Ba3Tb2O4(O2)2 (space group Cmce) was studied in DFT-r2SCAN, where its enthalpy of formation equals -2.77 eV atom⁻¹.
Within DFT-HSE06, tetragonal AgZn₂GaTe₄ (space group No. 121) is found to have a theoretical Eg (direct) of 1.72 eV and a theoretical SOC-corrected band gap of 1.45 eV.
Within DFT-r2SCAN, TaWSi (space group P-62m) is found to have a bulk elastic modulus of 258 GPa.
A (01-12) slab of rhombohedral Cs₄PbMg₃I₁₂ (space group No. 166) (alt. termination) was studied in DFT-r2SCAN, where its surface formation energy equals 0.18 J m⁻².
Within DFT-PBEsol, the (0001) surface of Ta6Nb3Hg3N4 (space group P-31m) is found to have a work function Φ of 4.72 eV.
Within DFT-r2SCAN, a (001) slab of tetragonal AlTiN₂ (space group No. 123) is found to have a r2SCAN molecular adsorption energy of H₂O of -0.73 eV.
Within DFT-r2SCAN, orthorhombic Na₂BiCu₄O₈ (space group No. 72) is found to have a mean atomic volume of 12.2 Å3/atom.
rhombohedral BaCa₄O₅ (space group No. 166) was studied in DFT-r2SCAN, where its magnetization M equals 0.00 μ_B/atom.
Within r2SCAN+rVV10, monoclinic Hg₂Al₄SnSiAs₈ (space group No. 5) is found to have a shear modulus of 37 GPa and a tensile modulus of 94 GPa.
The (10-1) surface of SrCaAgIO6 (space group P21) was studied in DFT-r2SCAN (remark: perhaps lowered by a distortion), where its surface formation energy equals 0.80 J m⁻².
B2 CoGa was studied in DFT-r2SCAN, where its magnetization M equals 0.00 μ_B/atom.
Within r2SCAN+rVV10, monoclinic Al₄Sb₂Te₂Se (space group No. 9) is found to have a density ρ of 4.25 g/cm3, a decomposition energy ΔEd (compound minus competing phases) of 13 meV per atom and an E_coh of 3.61 eV atom⁻¹.
orthorhombic Cs₂In₂SiP₄ (space group No. 72) was studied in r2SCAN+rVV10, where its bulk elastic modulus equals 32 GPa.
A (100) slab of orthorhombic HfTa₃Si₂ (space group No. 65) was studied in DFT-r2SCAN, where its surface formation energy equals 2.68 J m⁻².
tetragonal Li₃LaN₂ (space group No. 122) was studied in DFT-HSE06, where its theoretical Eg (direct) equals 2.78 eV.
Within derived from HSE06, and from the study of self-trapping (r2SCAN, with the carrier's self-interaction removed), RbLiO (space group Pnma) is found to have a theoretical band-gap energy reduced by the depth of the small hole polaron level of 2.25 eV.